Calculated properties

Calculations on O-deficient antipolar orthorhombic (Pbca) HfO2 with 3.12% of the O sites vacant, uncompensated (lattice-matched to the (001) plane of the polar phase at +2% biaxial strain, in its own lowest-energy orientation, Hf32O62 supercell) with r2SCAN+rVV10 yield a Bader charge of Hf (average) of 2.65 e and a Bader charge of O (average) of -1.37 e.

Calculations on Y-doped polar orthorhombic HfO2 (Pca2₁) with Y on 6.25% of cation sites and charge-compensating vacancies on 1.56% of O sites ((111) film, in-plane biaxial strain -1%, a single quasi-random Hf30Y2O63 configuration) with r2SCAN+rVV10 yield a Bader charge of Hf (average) of 2.73 e.

With r2SCAN+rVV10, we obtain for antiferroelectric orthorhombic (Pbca) HfO2 doped with nitrogen at 3.12% of the anion sites and compensated by vacancies at 1.56% of the oxygen sites (lattice-matched to the (111) plane of the polar phase at -2% biaxial strain, in its own lowest-energy orientation, Hf32O61N2 supercell) a Bader charge of Hf (average) of 2.71 e, a Bader charge of O (average) of -1.36 e and a Bader charge of N (average) of -1.73 e.